Calculated properties

O-covered NiAl(110) (CsCl structure type), 4.3 O atoms nm⁻², random deposition followed by annealing, mean over 2 configurations, 93 Å² surface unit cell / r2SCAN / d_Al-O (mean, added atom–substrate bonds): 1.81 Å / d_Ni-O (mean, added atom–substrate bonds): 1.98 Å